As2Hf6N10Sc9 (#8), pair in the close arrangement | r2SCAN+SOC | density of states N(E) averaged over approximately EF ± 0.4 eV: 0.320 states/eV per atom
NiCu8Al3 (C2), Au substituting for Cu (site 5 of 5), 1 in 32 | BEEF-vdW | density of states N(E) averaged over approximately EF ± 0.4 eV: 0.344 states/eV per atom
TlSe-type GaInSe2, Cd substitutional on Ga (Cd(Ga)), sublattice concentration 1/8 | AM05 | density of states N(E) averaged over approximately EF ± 0.4 eV: 0.229 states/eV per atom
CaPdZn11 (#2) | r2SCAN | density of states N(E) averaged over approximately EF ± 0.4 eV: 0.311 states/eV per atom
GaMg2O6Pt (#146), neutral Mg vacancy (V(Mg)) (site 1 of 2), supercell size: 40 atoms | r2SCAN+D3(BJ) (remark: doubtful: the average over energy may be far from the value at the Fermi level itself, and can even change the other way) | density of states N(E) averaged over approximately EF ± 0.4 eV: 0.479 states/eV per atom
N4Nb2VZr (#25), Sb substitutional on Nb (Sb(Nb)) (site 1 of 2), doped with 25% antimony | TPSS | density of states N(E) averaged over approximately EF ± 0.4 eV: 0.343 states/eV per atom
Co10NiPtAl4 (Imm2) | N12 | density of states N(E) averaged over approximately EF ± 0.4 eV: 1.293 states/eV per atom | spin polarisation near the Fermi level: -57.61 % | maximum spin magnetic moment on a single atom: 1.266 Bohr magnetons
orthorhombic Co2Si, Au substitutional on Si (Au(Si)), sublattice concentration 1/8 | PBEsol | density of states N(E) averaged over approximately EF ± 0.4 eV: 1.099 states/eV per atom | spin polarisation near the Fermi level: -19.67 % | net spin magnetic moment per cell: 7.85 Bohr magnetons | maximum spin magnetic moment on a single atom: 0.932 Bohr magnetons
Ge2Ni9Sc (#123), Sn substitutional on Ge (Sn(Ge)), sublattice concentration 1/8 | LDA | density of states N(E) averaged over approximately EF ± 0.4 eV: 0.823 states/eV per atom
Fe2Si (#189), Co substitutional on Fe (Co(Fe)) (13-fold site), sublattice concentration 1/18 | r2SCAN | density of states N(E) averaged over approximately EF ± 0.4 eV: 0.485 states/eV per atom | spin polarisation near the Fermi level: -63.68 % | net spin magnetic moment per cell: 37.44 Bohr magnetons | maximum spin magnetic moment on a single atom: 2.593 Bohr magnetons
MgP3Rh4Y2 (#21), Sb substitutional on P (Sb(P)) (8-fold site), sublattice concentration 1/9 | HSE06 | density of states N(E) averaged over approximately EF ± 0.4 eV: 0.307 states/eV per atom
Mn2AsSb (P-6m2) | HSE06 | density of states N(E) averaged over approximately EF ± 0.4 eV: 0.324 states/eV per atom | spin polarisation near the Fermi level: 6.64 % | maximum spin magnetic moment on a single atom: 3.847 Bohr magnetons
CeNi2 (Fd-3m), Mn substituting for Ni, 1 in 16 | r2SCAN | density of states N(E) averaged over approximately EF ± 0.4 eV: 1.822 states/eV per atom
A15 Nb3Sn, Au substitutional on Nb (Au(Nb)), sublattice concentration 1/24 | r2SCAN | density of states N(E) averaged over approximately EF ± 0.4 eV: 0.875 states/eV per atom
CN2VW2 (#187), neutral N on the C site (N(C)), supercell size: 24 atoms | r2SCAN | density of states N(E) averaged over approximately EF ± 0.4 eV: 0.399 states/eV per atom
Ag8LaZn4 (#139) | r2SCAN+rVV10+SOC | density of states N(E) averaged over approximately EF ± 0.4 eV: 0.388 states/eV per atom
Cu7Si (#225), Ga substitutional on Si (Ga(Si)), sublattice concentration 1/4 | GAM | density of states N(E) averaged over approximately EF ± 0.4 eV: 0.260 states/eV per atom
Ga2SSb2Te5 (#8) | rev-vdW-DF2 | density of states N(E) averaged over approximately EF ± 0.4 eV: 0.283 states/eV per atom
Cu2Se3Si (#44), neutral Se on the Cu site (Se(Cu)), supercell size: 30 atoms | PBEsol | density of states N(E) averaged over approximately EF ± 0.4 eV: 0.283 states/eV per atom
Sn2GeSi (P-6m2) | r2SCAN | density of states N(E) averaged over approximately EF ± 0.4 eV: 0.044 states/eV per atom
AgAu9In2 (#123), neutral Ag interstitial (Ag(i)), supercell size: 24 atoms | HSE12s (remark: doubtful) | density of states N(E) averaged over approximately EF ± 0.4 eV: 0.252 states/eV per atom
Sc2TaRh9 (P4/mmm), neutral Rh vacancy (site 1 of 4), 48-atom cell | r2SCAN+SOC | density of states N(E) averaged over approximately EF ± 0.4 eV: 0.861 states/eV per atom
Al3Hf2Ir (#166), neutral Ir vacancy (V(Ir)), supercell size: 24 atoms | PBEsol | density of states N(E) averaged over approximately EF ± 0.4 eV: 0.721 states/eV per atom
Mo2Si8TiW (#123) | HSE06 | density of states N(E) averaged over approximately EF ± 0.4 eV: 0.165 states/eV per atom